Simulation summary

With r²SCAN, we obtain for a CuInP₂S₆-type CuGaP₂S₆ monolayer (polar-start relaxation, P pointing up) (remark: the same calculation in r2SCAN+rVV10 missed its lab check; another form is lower than the polar one) a mobile cation height relative to the layer center, up positive of 1.360 angstrom.